1. Cs3K2AgSb2 in R-3m, -3.6% biaxial strain in the (10-10) plane: HSE06 cell volume per atom 40 Å³ per atom